DFT results

Compound & Space group & System & Theory & Remark & Result \\
\hline
α-cristobalite SiO₂(101) surface with 4.9 single silanol groups per nm² & - & band of the O-H stretch of hydrogen-bonded OH bonded to Si (the higher in wavenumber of 2 such; one mode per cell) at the reacting site after the step O-H* + Hf(OMe)4 → O-Hf(OMe)3* + MeOH, 1.6 nm² surface cell & PBEsol & such values missed their lab check in r2SCAN+rVV10; the product may have lower forms & harmonic frequency 3209 cm-1 \\
Si(110) slab with H atoms on the remaining surface sites & - & band of the Si-H stretch of SiH2 bonded to C and Si (2 modes per cell) at the reacting site after the step SiH3CH3(g) → SiH2CH3* + H* (at two bonded surface atoms (bare Si and bare Si)), 1.3 nm² surface cell & PBEsol & the product may have lower forms & harmonic vibrational frequency (intensity-weighted average) 2131 cm-1 \\
4H-SiC & - & C self-interstitial next to the C self-interstitial, 4H polytype, charge 0, Cs symmetry, local vibrational mode: the 4th highest of 7, mostly of atoms other than the defect's C and C & r²SCAN & may lie within the host's longitudinal optical band & harmonic vibrational frequency 988 cm-1; harmonic frequency with one ¹²C atom 1.44 Å from the defect's C replaced by ¹³C 966 cm-1 \\
AlN(10-10) with 1 ML NH₂ atop surface Al and 1 ML H atop surface N (one per site) & - & band of the antisymmetric deformation of CH3 bonded to C (mixed with the antisymmetric deformation of CH3 bonded to N; scissor of CH2 bonded to C and N; 5 modes per cell) at the reacting site after the step N-H* + Hf(NEtMe)4 → N-Hf(NEtMe)3* + HNEtMe, 0.9 nm² surface cell & r2SCAN+rVV10 & noisy force constants; the product may have lower forms & harmonic vibrational frequency (intensity-weighted average) 1470 cm-1; harmonic band position after H → D exchange 1056 cm-1 \\
Si2N2O & Cmc21 & N on O's site, charge -1, Cs symmetry, local vibrational mode: the 2nd highest of 2, in a phonon gap & RPBE at r2SCAN's lattice & its lab check passed, but had no case like this; may lie within the host's longitudinal optical band & harmonic vibrational frequency 796 cm-1 \\
beta-Si₃N₄ & P6₃/m & Mg on the Si site next to Mg on the Si site, charge -2, C1 symmetry, local vibrational mode: the highest of 2 found about its light atoms, mostly of atoms other than the defect's Mg & r²SCAN & the defect has a further local mode, which wasn't calculated; further local modes may be missing & harmonic vibrational frequency 1252 cm-1; mode wavenumber in the harmonic approximation (one N 1.92 Å from the defect's Mg labelled as ¹⁵N rather than ¹⁴N) 1228 cm-1 \\
OH-covered monoclinic HfO₂(-111) (2.3 terminal OH nm⁻², 2.3 bridging OH nm⁻²) & - & band of the bend of OH bonded to two Hf (the 3rd highest in wavenumber of 4 such; one mode per cell) at the reacting site before the step (O)2HfCl2* + H2O → (O)2HfCl(OH)* + HCl (earlier: HfCl4 binds at O-H and loses Cl as HCl, then the grafted group loses Cl as HCl to another O-H), 1.3 nm² surface cell & rev-vdW-DF2 & such values missed their lab check in r2SCAN+rVV10 & harmonic frequency 875 cm-1 \\
gaseous Sb4⁺ & - & doublet, cation of: tetraantimony & ωB97X-D3(BJ) & - & mode 1 harmonic frequency (6 modes sorted low to high) 111 cm-1; mode 2 harmonic frequency (6 modes sorted low to high) 132 cm-1; mode 3 harmonic frequency (6 modes sorted low to high) 151 cm-1; mode 4 harmonic frequency (6 modes sorted low to high) 221 cm-1; mode 5 harmonic frequency (6 modes sorted low to high) 221 cm-1; mode 6 harmonic frequency (6 modes sorted low to high) 278 cm-1 \\
Ge & - & Si at a substitutional site next to H at an interstitial site, at the measured lattice, charge -1, C3v symmetry, local vibrational mode: the 3rd highest of 3, 2-fold degenerate & RPBE & the cell may be too small & harmonic frequency calculated in the 64-atom host supercell with one k-point 409 cm-1 \\
gaseous IF3⁻ & - & doublet, anion of: iodine trifluoride & ωB97X-D3(BJ) & - & mode 1 harmonic frequency (6 modes sorted low to high) 46 cm-1; mode 2 harmonic frequency (6 modes sorted low to high) 162 cm-1; mode 3 harmonic frequency (6 modes sorted low to high) 207 cm-1; mode 4 harmonic frequency (6 modes sorted low to high) 326 cm-1; mode 5 harmonic frequency (6 modes sorted low to high) 459 cm-1; mode 6 harmonic frequency (6 modes sorted low to high) 483 cm-1 \\
monoclinic ZrO2 & P21/c & Ti on Zr's site next to interstitial O, charge 0, C1 symmetry, local vibrational mode: the only one, mainly a stretch of O-O & RPBE at r2SCAN's lattice & its lab check passed, but had no case like this; the structure may be metastable in r2SCAN & harmonic vibrational frequency 863 cm-1 \\
GaAs & - & As-on-Ga antisite defect next to Be on the Ga site, charge -1, Cs symmetry, local vibrational mode: the highest of 3 & r²SCAN & - & harmonic vibrational frequency 475 cm-1; harmonic frequency calculated in the 64-atom host supercell with one k-point 462 cm-1 \\